| Formula | Space group | Theory | Remark | E − E_rocksalt [meV per atom] |
|---|---|---|---|---|
| barium monoxide (BaO) | P4₂/mnm | WC | doubtful: it includes the strain energy of another functional's geometry | 73.90 |
| titanium mononitride (TiN) | P6̄m2 | RPA@PBEsol | doubtful: it includes the strain energy of another functional's geometry | 358.9 |
| zinc-blende strontia | - | PET-OMat-S (machine-learned potential) | - | 142.9 |
| B2 rubidium iodide | - | LDA | - | -0.48 |
| B3 strontium telluride | - | HSE06 | doubtful: it includes the strain energy of another functional's geometry | 292.2 |
| CsCl-type quicklime | - | r²SCAN | - | 476.6 |